Simulation summary

According to GGA-PBE, tetragonal Pb2RuNbO6 (P4/mmm, tetragonal) (+2% biaxial strain in the (001) plane, other dimensions held) has a mean nearest-neighbour distance of 2.168 Å, a shortest O–neighbor distance in the first coordination shell of 1.966 Å and a longest O–neighbour distance in the first coordination sphere of 2.067 Å. At the GGA-PBE level, anatase vanadium dioxide (on the lattice of NbO2) shows a mean nearest-neighbour distance of 1.863 Å and an average V-site bond length (6 nearest neighbors) of 1.986 Å. At the GGA-PBEsol level, cubic HgMnF4 (P-43m, cubic) (on the lattice of InMnF4) shows a mean nearest-neighbour distance of 1.974 Å and an average Hg-site bond length (4 nearest neighbors) of 2.198 Å. According to PBE+D3(BJ), 1T-platinum diselenide (P-3m1, trigonal) (+3% biaxial strain in the (0001) plane, other dimensions held) has a mean nearest-neighbour distance of 2.559 Å, a shortest Se–neighbor distance in the first coordination shell of 2.559 Å and a longest Se–neighbour distance in the first coordination sphere of 2.559 Å. At the GGA-PBEsol level, SrCaHf2O6 (P4/mmm) (on the lattice of SrCaTi2O6) shows a mean nearest-neighbour distance of 2.094 Å and an average Hf-site bond length (6 nearest neighbors) of 1.935 Å. At the GGA-PBEsol level, a 2D slab of Sn2PtS2Se4 (+0.8% biaxial strain in its plane) shows a mean nearest-neighbour distance of 2.531 Å, a geometric thickness (center to center of the outermost atoms) of 3.183 Å, a shortest Sn–neighbor distance in the first coordination shell of 2.564 Å and a longest Sn–neighbour distance in the first coordination sphere of 2.709 Å. According to r²SCAN, monoclinic TaNbC2 (Pm, monoclinic) (on the lattice of TaNbN2) has a mean nearest-neighbour distance of 2.121 Å and an average C-site bond length (5 nearest neighbors) of 2.161 Å. At the r2SCAN+rVV10 level, trigonal HfMoSe3Te (P3m1, trigonal) (+2.25% shear strain between [11-20] and [0001]) shows a mean nearest-neighbour distance of 2.637 Å, a shortest Te–neighbor distance in the first coordination shell of 2.871 Å and a longest Te–neighbour distance in the first coordination sphere of 2.879 Å. At the GGA-PBEsol level, hexagonal WMoCo6 (P-6m2, hexagonal) (+1% biaxial strain in the (0001) plane, other dimensions held) shows a mean nearest-neighbour distance of 2.487 Å, a shortest W–neighbor distance in the first coordination shell of 2.529 Å and a longest W–neighbour distance in the first coordination sphere of 2.551 Å. According to GGA-PBEsol, a 2D slab of SnTi2TeS2Se3 has a mean nearest-neighbour distance of 2.506 Å, a geometric thickness (center to center of the outermost atoms) of 3.378 Å, a unit-cell edge length a of 3.548 Å, a length of lattice vector b of 18.91 Å and an average Ti-site bond length (6 nearest neighbors) of 2.560 Å. According to GGA-PBEsol, rhombohedral La2PbSnO6 (R-3, rhombohedral) (on the lattice of La2PbTiO6) has a mean nearest-neighbour distance of 2.137 Å and an average Sn-site bond length (6 nearest neighbors) of 2.048 Å. According to GGA-PBE, Ruddlesden-Popper strontium orthotitanate (I4/mmm, tetragonal) (+2% biaxial strain in the (110) plane, other dimensions held) has a mean nearest-neighbour distance of 2.162 Å, a shortest Ti–neighbor distance in the first coordination shell of 1.982 Å and a longest Ti–neighbour distance in the first coordination sphere of 2.021 Å. According to rev-vdW-DF2, hexagonal WMoSe2Te2 (P-6m2, hexagonal) (+1% biaxial strain in the (0001) plane, other dimensions held) has a mean nearest-neighbour distance of 2.647 Å, a shortest Se–neighbor distance in the first coordination shell of 2.577 Å and a longest Se–neighbour distance in the first coordination sphere of 2.577 Å. At the GGA-PBE level, B2 TiRu (Pm-3m) (-2.4% biaxial strain in the (001) plane, other dimensions held) shows a mean nearest-neighbour distance of 2.625 Å, a shortest Ti–neighbor distance in the first coordination shell of 2.625 Å and a longest Ti–neighbour distance in the first coordination sphere of 2.625 Å. At the GGA-PBEsol level, a 2D slab of germanium selenide (GeSe) (-1% biaxial strain in its plane) shows a mean nearest-neighbour distance of 2.505 Å, a geometric thickness (center to center of the outermost atoms) of 2.667 Å, a shortest Ge–neighbor distance in the first coordination shell of 2.505 Å and a longest Ge–neighbour distance in the first coordination sphere of 2.664 Å. According to GGA-PBEsol, MgZnO2 (R-3m) (-4.5% biaxial strain in the (0001) plane, other dimensions held) has a mean nearest-neighbour distance of 2.045 Å, a shortest Zn–neighbor distance in the first coordination shell of 2.084 Å and a longest Zn–neighbour distance in the first coordination sphere of 2.084 Å. According to GGA-PBEsol, a sheet of W2MoS4Se2 (+3% biaxial strain in its plane) has a mean nearest-neighbour distance of 2.441 Å, a geometric thickness (center to center of the outermost atoms) of 3.232 Å, a shortest W–neighbor distance in the first coordination shell of 2.410 Å and a longest W–neighbour distance in the first coordination sphere of 2.536 Å. According to r²SCAN, monoclinic TaWN2 (Cm, monoclinic) (on the lattice of TaNbN2) has a mean nearest-neighbour distance of 1.979 Å and an average W-site bond length (4 nearest neighbors) of 2.039 Å. At the GGA-PBE level, a 2D slab of niobium ditelluride (NbTe2) (+2.4% biaxial strain in its plane) shows a mean nearest-neighbour distance of 2.839 Å, a geometric thickness (center to center of the outermost atoms) of 3.622 Å, a shortest Nb–neighbor distance in the first coordination shell of 2.839 Å and a longest Nb–neighbour distance in the first coordination sphere of 2.839 Å. At the GGA-PBE level, orthorhombic In2GaSc2Sb5 (Imm2, orthorhombic) (on the lattice of In2GaAl2Sb5) shows a mean nearest-neighbour distance of 2.731 Å and an average Sc-site bond length (4 nearest neighbors) of 2.796 Å. At the GGA-PBEsol level, hexagonal GdRh5 (P6/mmm, hexagonal) (on the lattice of GdCo5) shows a mean nearest-neighbour distance of 2.466 Å and an average first-shell bond length around the Rh site of 2.407 Å. At the GGA-PBEsol level, monoclinic TaNbO5 (Pm, monoclinic) (+1.6% biaxial strain in the (001) plane, other dimensions held) shows a mean nearest-neighbour distance of 1.946 Å, a shortest Nb–neighbor distance in the first coordination shell of 1.880 Å and a longest Nb–neighbour distance in the first coordination sphere of 2.242 Å. At the GGA-PBE level, a 2D slab of ScSbSeTe2 (-1% uniaxial strain along a shortest lattice vector) shows a mean nearest-neighbour distance of 2.902 Å, a geometric thickness (center to center of the outermost atoms) of 6.920 Å, a shortest Sb–neighbor distance in the first coordination shell of 2.959 Å, a longest Sb–neighbour distance in the first coordination sphere of 3.068 Å and an in-plane transverse strain of 0.241 %. At the r²SCAN level, KScTi2O6 (Amm2) (on the lattice of KScZr2O6) shows a mean nearest-neighbour distance of 1.965 Å and an average Ti-site bond length (6 nearest neighbors) of 2.110 Å.